Calculated properties

| formula | theory | remark | result | lab value |
|---|---|---|---|---|
| Pm-3m Ni3Si(110) on P-3m1 La2O3(0001) | r2SCAN+rVV10 | - | shortest nearest-neighbour distance across the interface 1.92 Å; interfacial dipole shift 1.52 eV | - |
| WC-type ZrTe(11-20) on top of rhombohedral AgInO<sub>2</sub>(11-20) | r2SCAN+rVV10 with HSE06 band edges | this method failed a lab check: a barrier's change between two metals on one substrate | n-type Schottky barrier -0.101 eV; p-type Schottky barrier 1.72 eV | - |
| Fm-3m TiN(100) on Fm-3m ZrO2(111) | r2SCAN+rVV10 with HSE06 band edges | this method failed a lab check: a barrier's change between two metals on one substrate | n-type Schottky barrier 0.375 eV; p-type Schottky barrier 4.62 eV | TiN on ZrO2: Schottky barrier for electrons 2 eV (film, in ZrO2/SrO/ZrO2 capacitor stack, approximate, internal photoemission) |
| orthorhombic GeF<sub>2</sub>(011) on top of tetragonal MgF<sub>2</sub>(100) | r2SCAN+rVV10 | - | separation work 0.560 J m⁻²; shortest nearest-neighbour distance across the interface 2.00 Å; interfacial dipole shift -0.489 eV | - |
| P-3m1 CaMg2Sb2(0001) on Fd-3m Si(111), fit 2 | r2SCAN+rVV10 with HSE06 band edges | - | valence-band offset (CaMg<sub>2</sub>Sb<sub>2</sub> minus Si) 0.456 eV; conduction-band offset (CaMg<sub>2</sub>Sb<sub>2</sub> minus Si) 0.514 eV | - |
| hexagonal NbN(10-10) on top of cubic CsPbCl<sub>3</sub>(100) | r2SCAN+rVV10 | this method failed a lab check: work of separation | separation work 0.433 J m⁻² | - |
| rhombohedral CuGaO<sub>2</sub>(01-12) deposited on cubic ZnSe(110) | r2SCAN+rVV10 with HSE06 band edges | - | valence-band offset (CuGaO<sub>2</sub> minus ZnSe) -0.236 eV; conduction-band offset (CuGaO<sub>2</sub> minus ZnSe) -0.137 eV | - |
| hexagonal MoN(11-20) on top of layered LiNbO<sub>2</sub>(0001) | r2SCAN+rVV10 | this method failed a lab check: work of separation | separation work 1.49 J m⁻² | - |
| Zn on ZnS(001) | r2SCAN with HSE06 band edges | this method failed a lab check: a barrier's change between two contacts on one III–V crystal; this method failed a lab check: a barrier's change between two nitrides or other such compounds on Si or Ge | n-type Schottky barrier 1.20 eV; p-type Schottky barrier 2.16 eV | - |
| hexagonal MoC(10-10) on top of cubic InSb(100) | r2SCAN+rVV10 | - | shortest nearest-neighbour distance across the interface 2.25 Å; interfacial dipole shift 1.17 eV | - |
| I4/mmm WSi2(001) on Fm-3m MgO(100) | r2SCAN+rVV10 | - | shortest nearest-neighbour distance across the interface 1.75 Å; interfacial dipole shift 1.94 eV | - |
| hexagonal TaB<sub>2</sub>(0001) on top of fcc Pd(111), fit 2 | r2SCAN+rVV10 | - | separation work 5.55 J m⁻²; shortest nearest-neighbour distance across the interface 2.45 Å; Φ(TaB<sub>2</sub>) − Φ(Pd) -0.430 eV | - |